Simulation summary

Within r²SCAN, CrTbSi (P-62m) is found to have a lowest formation energy of an AB + BA antisite defect pair of 1.70 eV.
Al₃Co₇ (C2/m) was studied in r²SCAN, where its lowest formation energy of an AB + BA antisite defect pair equals 0.02 eV.